Within optB88-vdW, the monoclinic zirconium oxide(010) surface (10.5 Å film) (remark: doubtful: it includes the strain energy of another functional's geometry) is found to have a surface energy σ of 2.58 J m⁻². In experiments on ZrO2 (monoclinic, P21/c), the mean surface energy is 3.4 J/m² (surface enthalpy, anhydrous surface, averaged over facets, calorimetry on nanoparticles).
Within revPBE, the (100) surface of PtHgPb4 (I422) (15.1 Å film) is found to have a calculated band-gap energy of 0.00 eV.
Within GGA-PBE, the (100) surface of PtNiGe2 (Pmn21) (3.7 Å film) is found to have a D(E_F) of 0.398 states/eV per atom.
Si substituting for P (next to 3 Ga and 1 In) in InGaPAs (P3m1) (12.5% Si) was studied in DFT-LDA, where its calculated energy gap between occupied and unoccupied states equals 0.000 eV.
Within GGA-PBEsol, a (0001) thin film of CrSn2 (about 7 Å thick) is found to have a magnetic moment per atom of 1.08 μB per atom.
Within GGA-PBE, the rhombohedral antimony(11-20) surface (8.8 Å film) (remark: doubtful) is found to have a DOS near E_F (about ±0.2 eV) of 0.205 states/eV per atom.
An atomically thin sheet of SnWS4 was studied in rev-vdW-DF2, where its WF equals 6.11 eV.
The neutral H interstitial (H(i)) in cubic ordered Ta0.25Nb0.75 (Fm-3m) (32-atom cell) was studied in r²SCAN, where its DOS near E_F (about ±0.4 eV) equals 1.245 states/eV per atom.
A neutral O-site vacancy (VO) in rhombohedral magnesium hafnate (MgHfO3) (R3c) (40-atom cell) was studied in revTPSS, where its calculated largest energy gap near the Fermi level equals 2.842 eV and its calculated energy gap between occupied and unoccupied states equals 1.869 eV.
Within r²SCAN, the hexagonal ordered Ta0.5Nb0.5N(11-20) surface (P-6m2) (4.4 Å film) is found to have a WF of 4.08 eV.
PtNi2Al3 (Cmmm) was studied in LDA (VWN), where its DOS near E_F (about ±0.2 eV) equals 0.380 states/eV per atom.
Within optB88-vdW, an atomically thin sheet of 1T-hafnium diselenide (P-3m1) (4 layers) is found to have a direction-averaged hole mass m_h (harmonic mean) of 0.194 m0.
InGa4Al3Sb6As2 (Pm) was studied in GGA-PBEsol, where its avg. distance from As to its 4 NNs equals 2.521 Å and its avg. distance from Sb to its 4 NNs equals 2.664 Å.
Within PET-OMat-S (machine-learned potential), orthorhombic Zn5S3SeTe (Imm2) is found to have a bulk elastic modulus of 60 GPa.
the L10 CoNi(110) surface (8.6 Å film) was studied in EAM (force field), where its surface energy σ equals 2.76 J m⁻².
An atomically thin sheet of indium monosulfide (InS) was studied in revPBE+D3(BJ), where its EA equals 4.50 eV.